Computed values

Compound, Symmetry, Case, Theory, Electronic density of states near the Fermi level (within about 0.4 eV) [states/eV per atom]
RuNi3Al4, Cmmm, "Cu substituting for Ru, 1 in 4", MS-PBEl, 0.433